We ran PBEsol on the Al_Ga defect in orthorhombic Mg3Ga in Pmmn (1/8 substitution) and found that its energy of substitution is 0.4 eV.
We ran r2SCAN on Nb substituting for Cd in chalcopyrite CdSiAs2 in I-42d (1 in 10) and found that its energy of substitution is 1.9 eV.
When the Sn_In defect in TiAl3-type Pd3In (1/8 substitution) is calculated with PET-OMat-S (machine-learned potential), the energy of substitution is -0.2 eV.
We ran HSE06 on Tl substituting for Al in Ni4AlGe in Pmc21 (1 in 4) and found that its energy of substitution is 2.8 eV.
We ran HSE06 on the As_Ge defect in CaGeO3 perovskite in Pnma (1/8 substitution) and found that its energy of substitution is 3.0 eV.
When the Pd_Mn defect in orthorhombic MnAl6 in Cmcm (1/6 substitution) is calculated with PET-OMat-S (machine-learned potential), the energy of substitution is -0.5 eV.
When Na substituting for Ba in scheelite-type BaMoO4 in I41/a (1 in 4) is calculated with r2SCAN, the energy of substitution is 6.3 eV.
We ran HSE06 on the As_P defect (site 4 of 7) in rhombohedral Al6BP7 in R3m (1/21 substitution) (remark: doubtful: it includes the strain energy of another functional's geometry) and found that its energy of substitution is 0.3 eV.
When the Ag_Ru defect in cubic RuCoCuAl in F-43m (1/8 substitution) is calculated with SevenNet-0 (machine-learned potential), the energy of substitution is -0.1 eV.
When Mo substituting for Hf (3-fold site) in Hf3C2Si in P63/mmc (1 in 18) is calculated with r2SCAN, the energy of substitution is 1.6 eV.
When the Pd_Pt defect (site 3 of 3) in tetragonal RhPt5 in P4/mmm (1/45 substitution) is calculated with MS-PBEl (remark: doubtful: it includes the strain energy of another functional's geometry), the energy of substitution is 0.0 eV.
When the Sb_Se defect in cubic Au3VSe4 in P-43m (1/16 substitution) is calculated with r2SCAN+D3(BJ)-ATM, the energy of substitution is 0.8 eV.